Simulation summary

According to r2SCAN, SnGe$_3$ (C2/m) (remark: doubtful) has an electronic DOS in a window of about ±0.2 eV centered on the Fermi energy of 0.034 states/eV per atom.
According to PBE, IrIn (Pm$\bar{3}$m) (+1% biaxial strain in the (001) plane) has an electronic DOS in a window of about ±0.2 eV centered on the Fermi energy of 0.564 states/eV per atom, a mean Fermi velocity ⟨v$_F$⟩ of 3.463 10⁵ m/s, an energy difference ΔE with respect to the unstrained lattice of -1.495 meV/atom and an average in-plane normal stress (+ tensile, − compressive) of -0.384 GPa.